Simulation summary

Within rev-vdW-DF2, AlB2-type MnB$_2$ is found to have a density of states within about 0.4 eV of the Fermi level of 0.281 states/eV per atom and a largest spin moment on one atom of 2.331 μB. In the lab, it shows an ordered moment of 2.6 μB (for Mn, 77 K). Within HSE, orthorhombic Ni$_4$TaHfSi$_4$ (space group Cmmm, No. 65) is found to have a density of states within about 0.4 eV of the Fermi level of 0.348 states/eV per atom, a shear modulus (Hill average) of 84.40 GPa, a Young's modulus (Hill average) of 222.4 GPa, a highest zone-centre vibration of the computed cell of 536.9 cm⁻¹, an energy of mixing from HfNi2Si2 and TaNi2Si2 in the I4/mmm structure of 9.829 meV/atom and a Poisson's ratio (Hill average) of 0.318. Within DFT-LDA, WGe2 (space group P6222) is found to have a density of states within about 0.4 eV of the Fermi level of 0.333 states/eV per atom. Within HSE, Co6ZnGaSi4 (space group P6/mmm) (remark: doubtful: the cells may be in different spin or electronic states, so their differences needn't come from the stated change) is found to have a density of states within about 0.4 eV of the Fermi level of 0.245 states/eV per atom and a largest spin moment on one atom of 1.241 μB.